formula  space group  case  functional  smallest-magnitude principal ⁹Be hyperfine value [MHz]  ⁹Be hyperfine eigenvalue with the intermediate magnitude [MHz]  largest in absolute value of the three ⁹Be principal hyperfine couplings [MHz]
wurtzite GaN  -  Be_Ga-Al_Ga complex, charge 0, spin 1/2, about Cs symmetry, nucleus: Be with 3 N at 1.71 Å, part of the defect, 2.68 Å from the atom with the most spin  HSE06  0.13  1.73  1.77
4H-SiC  -  pair made of vanadium at the Si position and Be at the Si position, 4H polytype, charge 0, spin 1/2, on the hexagonal site of Si and the quasi-cubic site of Si, about C1 symmetry, nucleus: Be with 3 C at 1.81 to 1.89 Å, part of the defect, 2.26 Å from the atom with the most spin  HSE06  0.94  5.53  5.90
h-BN  P6_3/mmc, No. 194  Be_B-Be_B complex, at the measured lattice, charge -1, spin 1/2, about C2 symmetry, nucleus: Be with 3 N at 1.55 to 1.58 Å, part of the defect, 1.58 Å from the atom with the most spin, mean of 2 alike  HSE06  -0.50  5.58  5.95